Computed values

* indium zinc oxide (amorphous, 1 In per 3 Zn), Zn atom (with a share of the trapped electrons; neighbours O at 1.92, 1.95 and 2.33 Å; nearest metal In at 2.51 Å; 2.68 Å from the defect) at interstitial H (charge -1; as a hydroxyl; nearest metals Zn at 2.5 Å, Zn at 2.6 Å, Zn at 2.7 Å, Zn at 2.7 Å and In at 2.9 Å): LAK on r2SCAN geometries (remark: such values missed their lab check; a learned potential made the glass; it may ionize in a larger cell; metals trap two of the electrons, and in HSE06 such forms are almost never as stable as charge +1; includes a lasting rearrangement of the glass) quadrupole coupling C_Q of ⁶⁷Zn 31.5 MHz, field-gradient asymmetry η 0.43